P6₃/mmc Pt₂B(0001)/F-43m CdSe(110) | r2SCAN+rVV10 (remark: this method failed a lab check: work of separation) | interfacial work of separation 1.44 J m-2
Fm-3m AgBr(110)/I-42d CuGaS₂(101) | r2SCAN+rVV10 | interfacial work of separation 0.682 J m-2 | smallest cross-interface atomic separation 2.43 Å | dipole-induced potential shift at the interface 0.349 eV
Fm-3m Pb(100)/Pm-3m SrTiO₃(100) | r2SCAN+rVV10 (remark: this method failed a lab check: work of separation) | interfacial work of separation 0.551 J m-2
R-3m GaGeTe(0001)/P3₁21 BiPO₄(0001) | r2SCAN+rVV10 | interfacial work of separation 0.292 J m-2 | smallest cross-interface atomic separation 3.03 Å | dipole-induced potential shift at the interface -0.405 eV